Calculated properties

Within MACE-MPA-0 (machine-learned potential), the tin zirconium titanium oxide Sn$_{2}$ZrTiO$_{6}$ (space group Pmm2) (remark: doubtful: it relaxed to a cell whose proportions differ from the given one's by over 8%) is found to have a volume of 15 Å3/atom.